Computed values

- Sc2PbSnO6 (space group Pmn21): MACE-MPA-0 (machine-learned potential) bulk modulus B0 140 GPa
- MgCo3O4 (space group P2/m): PBEsol ΔEf -1.17 eV per atom
- SrPbHf2O6 (space group P4/mmm): PBEsol (remark: doubtful) directionally averaged hole effective mass (harmonic mean) 1.537 mₑ
- CoFe (space group Fd-3m): PBE electronic DOS in a window of about ±0.4 eV centered on the Fermi energy 1.189 states/eV per atom, spin polarization around the Fermi energy -45.04 %, maximum atom-resolved spin moment 2.528 μB, total-energy difference E − E(ordered R-3m) 1.294 meV/atom; vs measured: Fe0.5Co0.5 (B2, Pm-3m): ordered moment = 3 μB (for Fe, ordered alloy, approximate value, polarised neutron diffraction)
- Pb5SiC2 (space group P3m1), (0001) in-plane biaxial strain of +1.5%: PBEsol ε⊥ (normal to the (0001) plane) -0.645 %
- LiLaAg2 (space group P4/mmm), uniaxial strain ε = -0.8% along [110]: PBEsol unit-cell parameter a 5.186 Å, c lattice constant 3.317 Å, ρ 6.730 g cm⁻³, average distance from each atom to its closest neighbor 3.078 Å, smallest first-neighbour distance of lanthanum 3.078 Å, maximum distance from La to its first-shell neighbors 3.691 Å
- ordered Ga0.5Al0.5 (space group C2/m), (001) in-plane biaxial strain of +2%: MACE-MPA-0 (machine-learned potential) volume 17.5 Å3/atom
- ordered Sn0.2Si0.8C (space group R3m), shear strain of +2.25% between the [1-100] and [0001] directions: revPBE+D3(BJ) theoretical electronic band gap 1.01 eV
- 2H-CuGaO2 (space group P63/mmc), +1.5% biaxial strain in the (0001) plane: PBEsol energy difference ΔE with respect to the unstrained lattice 4.372 meV/atom, mean in-plane stress (negative in compression) 4.220 GPa
- GeSi4C (space group P3m1), (0001) in-plane biaxial strain of -1%: MACE-MPA-0 (machine-learned potential) volume 17.2 Å3/atom
- YSc2N3 (space group Immm), uniaxial strain ε = +1% along [100]: r2SCAN lowest optical-branch frequency at the BZ center (negative for an imaginary mode) 140.1 1/cm
- HfNbSi2 (space group Cmmm): PBE (remark: doubtful) average vF 4.729 10⁵ m/s